First-principles data

formula	space group	case	functional	remark	result
Ta3ZrNb2Sn2	Pmm2	-	DFT (PBEsol)	-	average bond length from Zr to its 14 closest atoms 3.095 angstrom
CdI2-type magnesium chloride	-	neutral Li interstitial (Li(i)), +1% biaxial (0001) strain, 27-atom supercell, Mg-rich conditions	PBEsol+D3(BJ)	doubtful: it includes the strain energy of another functional's geometry	ΔEf 1.20 eV